Simulation summary

- Sc$_{4}$PtNi$_{2}$Ga (No. 166): PBEsol+DMFT largest persistent d-electron local moment in the paramagnet 0.116 μ_B, largest instantaneous d-shell moment m$_{inst}$ 1.017 μ_B, m*/m$_{band}$ 1.172
- Fe$_{5}$Si (No. 164): PBEsol+DMFT largest persistent d-electron local moment in the paramagnet 2.210 μ_B, largest instantaneous d-shell moment m$_{inst}$ 2.533 μ_B
- LaRuCrSi2 (I-4m2): PBEsol+DMFT largest persistent d-electron local moment in the paramagnet 2.420 μ_B, largest instantaneous d-shell moment m$_{inst}$ 2.970 μ_B
- HfNbS$_{2}$Te$_{2}$ (No. 156): PBEsol+DMFT largest persistent d-electron local moment in the paramagnet 0.302 μ_B, largest instantaneous d-shell moment m$_{inst}$ 1.755 μ_B, m*/m$_{band}$ 1.173
- FeV$_{2}$Si$_{2}$ (No. 127): PBEsol+DMFT largest persistent d-electron local moment in the paramagnet 1.267 μ_B, largest instantaneous d-shell moment m$_{inst}$ 2.016 μ_B
- Pd2PtNi3 (R-3m), on the lattice of Co2PtNi3: PBEsol+DMFT largest persistent d-electron local moment in the paramagnet 0.326 μ_B, largest instantaneous d-shell moment m$_{inst}$ 1.040 μ_B, m*/m$_{band}$ 1.773
- L12 TiIr$_{3}$ (No. 221): PBEsol+DMFT largest persistent d-electron local moment in the paramagnet 0.027 μ_B, largest instantaneous d-shell moment m$_{inst}$ 1.565 μ_B, m*/m$_{band}$ 1.015
- Ni$_{8}$Sb$_{2}$P (No. 12), fixed Ni$_{8}$As$_{2}$P cell: PBEsol+DMFT largest persistent d-electron local moment in the paramagnet 0.059 μ_B, largest instantaneous d-shell moment m$_{inst}$ 0.960 μ_B, m*/m$_{band}$ 1.292
- HfFe$_{2}$Pd$_{9}$ (No. 123): PBEsol+DMFT largest persistent d-electron local moment in the paramagnet 3.013 μ_B, largest instantaneous d-shell moment m$_{inst}$ 3.121 μ_B
- MnCoGe (P63/mmc): PBEsol+DMFT largest persistent d-electron local moment in the paramagnet 2.748 μ_B, largest instantaneous d-shell moment m$_{inst}$ 3.092 μ_B
- C40 CrSi2 (P6222), -2% uniaxial strain along [11-20]: PBEsol+DMFT largest persistent d-electron local moment in the paramagnet 0.044 μ_B, largest instantaneous d-shell moment m$_{inst}$ 1.795 μ_B
- MnPt$_{7}$ (No. 139): PBEsol+DMFT largest persistent d-electron local moment in the paramagnet 4.116 μ_B, largest instantaneous d-shell moment m$_{inst}$ 4.200 μ_B
- Hf5Mn4Cu (P4/mmm): PBEsol+DMFT largest persistent d-electron local moment in the paramagnet 0.780 μ_B, largest instantaneous d-shell moment m$_{inst}$ 2.035 μ_B, m*/m$_{band}$ 1.462
- NbPd2 (Immm), +1% uniaxial strain along [100]: PBEsol+DMFT largest persistent d-electron local moment in the paramagnet 0.139 μ_B, largest instantaneous d-shell moment m$_{inst}$ 1.767 μ_B, m*/m$_{band}$ 1.122
- LaRuIrAsP (No. 21): PBEsol+DMFT largest persistent d-electron local moment in the paramagnet 0.026 μ_B, largest instantaneous d-shell moment m$_{inst}$ 1.450 μ_B, m*/m$_{band}$ 1.034
- Cr2B (I4/mcm): PBEsol+DMFT largest persistent d-electron local moment in the paramagnet 0.204 μ_B, largest instantaneous d-shell moment m$_{inst}$ 1.911 μ_B, m*/m$_{band}$ 1.249
- double perovskite LiLa$_{2}$RuO$_{6}$: PBEsol+DMFT largest persistent d-electron local moment in the paramagnet 2.318 μ_B, largest instantaneous d-shell moment m$_{inst}$ 2.642 μ_B
- Ti$_{3}$Co$_{5}$Al$_{4}$ (No. 25), under biaxial strain of +4.5% in the (010) plane: PBEsol+DMFT largest persistent d-electron local moment in the paramagnet 0.303 μ_B, largest instantaneous d-shell moment m$_{inst}$ 1.678 μ_B
- Co$_{3}$Ga$_{2}$In$_{2}$ (No. 166): PBEsol+DMFT largest persistent d-electron local moment in the paramagnet 0.270 μ_B, largest instantaneous d-shell moment m$_{inst}$ 1.400 μ_B, m*/m$_{band}$ 1.518
- VAl$_{4}$ (No. 229): PBEsol+DMFT largest persistent d-electron local moment in the paramagnet 0.906 μ_B, largest instantaneous d-shell moment m$_{inst}$ 2.017 μ_B, m*/m$_{band}$ 1.562
- Co$_{2}$Pt (No. 164), under biaxial strain of +2% in the (0001) plane: PBEsol+DMFT largest persistent d-electron local moment in the paramagnet 1.087 μ_B, largest instantaneous d-shell moment m$_{inst}$ 1.726 μ_B, m*/m$_{band}$ 2.600
- Nb$_{2}$Fe$_{3}$Pt$_{3}$ (No. 47): PBEsol+DMFT largest persistent d-electron local moment in the paramagnet 1.828 μ_B, largest instantaneous d-shell moment m$_{inst}$ 2.369 μ_B, m*/m$_{band}$ 2.752
- Co$_{2}$Ir$_{6}$Ni (No. 69): PBEsol+DMFT largest persistent d-electron local moment in the paramagnet 0.697 μ_B, largest instantaneous d-shell moment m$_{inst}$ 1.610 μ_B, m*/m$_{band}$ 1.585
- MnRu$_{3}$Al$_{2}$ (No. 123): PBEsol+DMFT (remark: not the ground state) largest persistent d-electron local moment in the paramagnet 2.583 μ_B, largest instantaneous d-shell moment m$_{inst}$ 2.996 μ_B
- CaRhCoP$_{2}$ (No. 119), +1.5% (100) biaxial strain, out-of-plane dimension fixed: PBEsol+DMFT largest persistent d-electron local moment in the paramagnet 0.428 μ_B, largest instantaneous d-shell moment m$_{inst}$ 1.422 μ_B, m*/m$_{band}$ 1.550
- CoNi4Cu2 (C2/m): PBEsol+DMFT largest persistent d-electron local moment in the paramagnet 1.230 μ_B, largest instantaneous d-shell moment m$_{inst}$ 1.720 μ_B, m*/m$_{band}$ 2.691
- La2Ni3ZnSb4 (P-4m2): PBEsol+DMFT largest persistent d-electron local moment in the paramagnet 0.040 μ_B, largest instantaneous d-shell moment m$_{inst}$ 0.933 μ_B, m*/m$_{band}$ 1.130
- MnN (No. 139), under biaxial strain of +1% in the (001) plane: PBEsol+DMFT largest persistent d-electron local moment in the paramagnet 3.425 μ_B, largest instantaneous d-shell moment m$_{inst}$ 3.651 μ_B
- Na2Li2MoO4 (C2/m): PBEsol+DMFT largest persistent d-electron local moment in the paramagnet 1.788 μ_B, largest instantaneous d-shell moment m$_{inst}$ 2.146 μ_B
- Ba3SrRh2O9 (P-3m1), at 1.5 GPa: PBEsol+DMFT largest persistent d-electron local moment in the paramagnet 1.152 μ_B, largest instantaneous d-shell moment m$_{inst}$ 1.783 μ_B
- Fe$_{6}$PtPdNi$_{2}$ (No. 99): PBEsol+DMFT largest persistent d-electron local moment in the paramagnet 2.560 μ_B, largest instantaneous d-shell moment m$_{inst}$ 2.776 μ_B
- Pd$_{5}$Ag$_{2}$Bi (No. 139): PBEsol+DMFT largest persistent d-electron local moment in the paramagnet 0.019 μ_B, largest instantaneous d-shell moment m$_{inst}$ 0.643 μ_B, m*/m$_{band}$ 1.031